Q: What does MACE-MPA-0 (machine-learned potential) give for Pd₈Li in I4/mmm, tetragonal?
A: The C44 is 70.38 GPa, the Poisson's ratio from the Hill-averaged bulk and shear moduli is 0.341, the polycrystalline P-wave velocity is 4.136 km s⁻¹, the speed of sound (shear waves, polycrystal) is 2.032 km s⁻¹ and the Debye temperature derived from elastic moduli is 273.9 K.

Q: What does PET-OMat-S (machine-learned potential) give for Ta₈In in I4/mmm, tetragonal?
A: The C44 is 85.46 GPa, the Poisson's ratio from the Hill-averaged bulk and shear moduli is 0.349, the polycrystalline P-wave velocity is 3.972 km s⁻¹, the speed of sound (shear waves, polycrystal) is 1.912 km s⁻¹ and the Debye temperature derived from elastic moduli is 241.1 K.

Task: estimate the PET-MAD-S 1.6 (machine-learned potential) result for Ba₂OPo in P4/nmm, tetragonal.
Answer: C44 21.01 GPa, Poisson's ratio from the Hill-averaged bulk and shear moduli 0.248, polycrystalline P-wave velocity 3.362 km s⁻¹, speed of sound (shear waves, polycrystal) 1.945 km s⁻¹ and Debye temperature derived from elastic moduli 201.0 K

Q: What does PET-OMat-S (machine-learned potential) give for Sr₂AuCuP₂ in P-6m2, hexagonal?
A: The C44 is 32.44 GPa, the Poisson's ratio from the Hill-averaged bulk and shear moduli is 0.259, the polycrystalline P-wave velocity is 4.244 km s⁻¹, the speed of sound (shear waves, polycrystal) is 2.419 km s⁻¹ and the Debye temperature derived from elastic moduli is 283.8 K.

Task: estimate the PET-OMAD-S (machine-learned potential) result for KLiTlSb in R3m, rhombohedral.
Answer: C44 7.71 GPa, Poisson's ratio from the Hill-averaged bulk and shear moduli 0.268, polycrystalline P-wave velocity 2.563 km s⁻¹, speed of sound (shear waves, polycrystal) 1.443 km s⁻¹ and Debye temperature derived from elastic moduli 151.9 K

Task: estimate the SevenNet-0 (machine-learned potential) result for AgInSe₂ (silver indium selenide) in P4₂/m, tetragonal.
Answer: C44 0.46 GPa and Poisson's ratio from the Hill-averaged bulk and shear moduli 0.316

Task: estimate the PET-OMat-S (machine-learned potential) result for MgAl3 in I4/mmm (on the lattice of VAl3).
Answer: C44 50.05 GPa, Poisson's ratio from the Hill-averaged bulk and shear moduli 0.324, polycrystalline P-wave velocity 8.233 km s⁻¹, speed of sound (shear waves, polycrystal) 4.206 km s⁻¹ and Debye temperature derived from elastic moduli 572.5 K

Task: estimate the PET-OMat-S (machine-learned potential) result for Ag2PdAuSn2 in P4/nmm.
Answer: C44 8.66 GPa, Poisson's ratio from the Hill-averaged bulk and shear moduli 0.415, polycrystalline P-wave velocity 3.105 km s⁻¹, speed of sound (shear waves, polycrystal) 1.181 km s⁻¹ and Debye temperature derived from elastic moduli 146.7 K

Task: estimate the MEAM (force field) result for CrNi₅ in P4/mmm, tetragonal.
Answer: C44 117.1 GPa, Poisson's ratio from the Hill-averaged bulk and shear moduli 0.307, polycrystalline P-wave velocity 5.845 km s⁻¹, speed of sound (shear waves, polycrystal) 3.086 km s⁻¹ and Debye temperature derived from elastic moduli 460.5 K

Task: estimate the MACE-MPA-0 (machine-learned potential) result for Hf₃Ta₃In₂ in I4mm, tetragonal.
Answer: C44 77.92 GPa, Poisson's ratio from the Hill-averaged bulk and shear moduli 0.337, polycrystalline P-wave velocity 3.632 km s⁻¹, speed of sound (shear waves, polycrystal) 1.800 km s⁻¹ and Debye temperature derived from elastic moduli 220.1 K

Q: What does r²SCAN+D3(BJ) give for SnSe₂ (tin diselenide) in R-3m, rhombohedral?
A: The C44 is 7.12 GPa and the Poisson's ratio from the Hill-averaged bulk and shear moduli is 0.251.

Q: What does MACE-MPA-0 (machine-learned potential) give for Zr₆FeNi in I4/mmm, tetragonal?
A: The C44 is 42.74 GPa, the Poisson's ratio from the Hill-averaged bulk and shear moduli is 0.358, the polycrystalline P-wave velocity is 4.667 km s⁻¹, the speed of sound (shear waves, polycrystal) is 2.192 km s⁻¹ and the Debye temperature derived from elastic moduli is 272.3 K.

Q: What does SevenNet-0 (machine-learned potential) give for Mg₄GaPb₅ in P4/mmm, tetragonal?
A: The C44 is 6.93 GPa, the Poisson's ratio from the Hill-averaged bulk and shear moduli is 0.452, the polycrystalline P-wave velocity is 2.436 km s⁻¹, the speed of sound (shear waves, polycrystal) is 0.724 km s⁻¹ and the Debye temperature derived from elastic moduli is 82.37 K.

Task: estimate the MACE-MPA-0 (machine-learned potential) result for Sc₆Bi₂P in P-62m, hexagonal.
Answer: C44 57.93 GPa, Poisson's ratio from the Hill-averaged bulk and shear moduli 0.232, polycrystalline P-wave velocity 4.636 km s⁻¹, speed of sound (shear waves, polycrystal) 2.739 km s⁻¹ and Debye temperature derived from elastic moduli 321.1 K

Q: What does PET-OMat-S (machine-learned potential) give for Os4Ni5 in I4/mmm?
A: The C44 is 163.1 GPa, the Poisson's ratio from the Hill-averaged bulk and shear moduli is 0.302, the polycrystalline P-wave velocity is 5.235 km s⁻¹, the speed of sound (shear waves, polycrystal) is 2.787 km s⁻¹ and the Debye temperature derived from elastic moduli is 399.3 K.

Q: What does MACE-MPA-0 (machine-learned potential) give for Sc6Zn7 in R-3m?
A: The C44 is 31.30 GPa, the Poisson's ratio from the Hill-averaged bulk and shear moduli is 0.294, the polycrystalline P-wave velocity is 4.593 km s⁻¹, the speed of sound (shear waves, polycrystal) is 2.481 km s⁻¹ and the Debye temperature derived from elastic moduli is 313.0 K.

Task: estimate the CHGNet 0.3.0 (machine-learned potential) result for ordered Mg₀.₄Cd₀.₆Se in I-4m2, tetragonal.
Answer: C44 9.55 GPa, Poisson's ratio from the Hill-averaged bulk and shear moduli 0.429, polycrystalline P-wave velocity 3.595 km s⁻¹, speed of sound (shear waves, polycrystal) 1.268 km s⁻¹ and Debye temperature derived from elastic moduli 139.7 K

Q: What does PET-MAD-S 1.6 (machine-learned potential) give for Ti₈Ge in I4/mmm, tetragonal?
A: The C44 is 63.72 GPa, the Poisson's ratio from the Hill-averaged bulk and shear moduli is 0.306, the polycrystalline P-wave velocity is 5.607 km s⁻¹, the speed of sound (shear waves, polycrystal) is 2.966 km s⁻¹ and the Debye temperature derived from elastic moduli is 385.9 K.

Task: estimate the PBEsol result for ordered PbI₁.₅Br₀.₅ in P-3m1, trigonal.
Answer: C44 1.03 GPa

Q: What does PBEsol give for MnPt₃Ni₄ in P4/mmm, tetragonal (remark: not the ground state)?
A: The C44 is 125.8 GPa, the Poisson's ratio from the Hill-averaged bulk and shear moduli is 0.323, the polycrystalline P-wave velocity is 4.764 km s⁻¹, the speed of sound (shear waves, polycrystal) is 2.435 km s⁻¹ and the Debye temperature derived from elastic moduli is 349.6 K.

Task: estimate the MACE-MPA-0 (machine-learned potential) result for TaPd4 in I4/m.
Answer: C44 102.6 GPa, Poisson's ratio from the Hill-averaged bulk and shear moduli 0.340, polycrystalline P-wave velocity 4.671 km s⁻¹, speed of sound (shear waves, polycrystal) 2.301 km s⁻¹ and Debye temperature derived from elastic moduli 308.0 K

Task: estimate the SevenNet-0 (machine-learned potential) result for TiRu₂MoN₄ in P-3m1, trigonal.
Answer: C44 30.48 GPa, Poisson's ratio from the Hill-averaged bulk and shear moduli 0.442, polycrystalline P-wave velocity 7.465 km s⁻¹, speed of sound (shear waves, polycrystal) 2.401 km s⁻¹ and Debye temperature derived from elastic moduli 368.3 K

Q: What does PET-OMAD-S (machine-learned potential) give for ordered Ga₀.₅Al₀.₅P₀.₅Sb₀.₅ in P3m1, trigonal?
A: The C44 is 26.38 GPa, the Poisson's ratio from the Hill-averaged bulk and shear moduli is 0.287, the Vickers hardness (empirical model) is 4.505 GPa, the polycrystalline P-wave velocity is 4.854 km s⁻¹, the speed of sound (shear waves, polycrystal) is 2.651 km s⁻¹ and the Debye temperature derived from elastic moduli is 303.5 K.

Task: estimate the SevenNet-l3i5 (machine-learned potential) result for NaRhF₆ in R-3, rhombohedral.
Answer: C44 12.75 GPa, Poisson's ratio from the Hill-averaged bulk and shear moduli 0.177, polycrystalline P-wave velocity 2.467 km s⁻¹, speed of sound (shear waves, polycrystal) 1.546 km s⁻¹ and Debye temperature derived from elastic moduli 203.0 K

Task: estimate the GFN1-xTB (tight binding) result for ordered Sn₀.₁₂₅Ge₀.₈₇₅ in P-4m2, tetragonal.
Answer: C44 35.54 GPa, Poisson's ratio from the Hill-averaged bulk and shear moduli 0.309, Vickers hardness (empirical model) 4.539 GPa, polycrystalline P-wave velocity 4.591 km s⁻¹, speed of sound (shear waves, polycrystal) 2.413 km s⁻¹ and Debye temperature derived from elastic moduli 274.0 K

Q: What does SevenNet-0 (machine-learned potential) give for Ti2CuAl2 in R3m?
A: The C44 is 19.76 GPa, the Poisson's ratio from the Hill-averaged bulk and shear moduli is 0.417, the polycrystalline P-wave velocity is 5.410 km s⁻¹, the speed of sound (shear waves, polycrystal) is 2.039 km s⁻¹ and the Debye temperature derived from elastic moduli is 274.1 K.

Q: What does LDA give for YPtSn in F-43m, cubic?
A: The C44 is 30.08 GPa, the Poisson's ratio from the Hill-averaged bulk and shear moduli is 0.353, the polycrystalline P-wave velocity is 4.062 km s⁻¹, the speed of sound (shear waves, polycrystal) is 1.938 km s⁻¹ and the Debye temperature derived from elastic moduli is 228.1 K.

Task: estimate the MACE-MPA-0 (machine-learned potential) result for MnZn₄Cd₂ in I4/mmm, tetragonal (remark: not the ground state).
Answer: C44 35.88 GPa, Poisson's ratio from the Hill-averaged bulk and shear moduli 0.310, polycrystalline P-wave velocity 3.779 km s⁻¹, speed of sound (shear waves, polycrystal) 1.982 km s⁻¹ and Debye temperature derived from elastic moduli 252.3 K

Q: What does MACE-MPA-0+D3(BJ) (machine-learned potential) give for Sr₃Bi₂Te₆ in R-3m, rhombohedral?
A: The C44 is 31.86 GPa and the Poisson's ratio from the Hill-averaged bulk and shear moduli is 0.271.

Task: estimate the PET-OMAD-S+D3(BJ) (machine-learned potential) result for Y₅Sc₃Bi₆As₂ in R-3m, rhombohedral.
Answer: C44 63.85 GPa, Poisson's ratio from the Hill-averaged bulk and shear moduli 0.263, polycrystalline P-wave velocity 4.012 km s⁻¹, speed of sound (shear waves, polycrystal) 2.275 km s⁻¹ and Debye temperature derived from elastic moduli 253.9 K

Q: What does EAM (force field) give for Pd₄Cu₅ in I4/mmm, tetragonal?
A: The C44 is 64.07 GPa, the Poisson's ratio from the Hill-averaged bulk and shear moduli is 0.384, the polycrystalline P-wave velocity is 4.339 km s⁻¹, the speed of sound (shear waves, polycrystal) is 1.880 km s⁻¹ and the Debye temperature derived from elastic moduli is 266.8 K.

Task: estimate the PET-OMat-S (machine-learned potential) result for Co₆BGe₂ in P-62m, hexagonal.
Answer: C44 114.6 GPa, Poisson's ratio from the Hill-averaged bulk and shear moduli 0.311, polycrystalline P-wave velocity 5.860 km s⁻¹, speed of sound (shear waves, polycrystal) 3.068 km s⁻¹ and Debye temperature derived from elastic moduli 461.6 K